r2SCAN gives the (10-10) facet of Pt5Co (space group #189) (16.4 Å film) a surface energy of 1.97 J/m2.
PBEsol gives the (010) surface of Fe2HfSi2 (space group Pbcm) (3.5 Å film) a surface energy of 2.64 J/m2.
HSE03 gives the (100) facet of Ga2PtMgSr (space group #44) (6.5 Å film) (remark: doubtful: it includes the strain energy of another functional's geometry) a surface energy of 0.94 J/m2.
PBEsol predicts that the (11-20) facet of NiCo (space group #187) (6.1 Å film) has a surface energy of 2.93 J/m2.
HSE06 predicts that the (11-20) facet of LuLiTe2 (space group #166) (10.5 Å film) has a surface energy of 0.63 J/m2.
rev-vdW-DF2 predicts that the (010) facet of MoHfN2 (space group #62) (6.0 Å film) (remark: doubtful: it includes the strain energy of another functional's geometry) has a surface energy of 2.61 J/m2.
HSE06 gives the (001) facet of Nb2Ti3C4 (space group #12) (6.5 Å film) (remark: doubtful: it includes the strain energy of another functional's geometry) a surface energy of 2.65 J/m2.
r2SCAN gives the (110) facet of ZnAuPdMg (space group #216) (11.1 Å film) a surface energy of 1.06 J/m2.
LDA gives the (010) facet of CuAgO2 (space group #14) (6.5 Å film) (remark: doubtful: it includes the strain energy of another functional's geometry) a surface energy of 1.43 J/m2.
HSE06 predicts that the (010) facet of BiSc3S6 (space group #11) (5.6 Å film) has a surface energy of 0.72 J/m2.
r2SCAN gives the (110) facet of AuPdLaCa (space group #216) (5.1 Å film) a surface energy of 0.73 J/m2.
MACE-MPA-0 (machine-learned potential) predicts that the (010) facet of BiCuO2 (space group #12) (7.2 Å film) has a surface energy of 0.20 J/m2.
r2SCAN gives the (001) facet of Co4ZrGe6 (space group #121) (8.5 Å film) a surface energy of 1.30 J/m2.
PBEsol gives the (100) facet of TiHf2N3 (space group #11) (5.4 Å film) a surface energy of 2.95 J/m2.
MACE-MPA-0 (machine-learned potential) predicts that the (11-20) facet of delafossite AgScO2 (6.4 Å film) has a surface energy of 0.88 J/m2.
HSEsol gives the (110) facet of AuPd3Cr (space group #15) (8.6 Å film) (remark: not the ground state; doubtful: it includes the strain energy of another functional's geometry) a surface energy of 1.55 J/m2.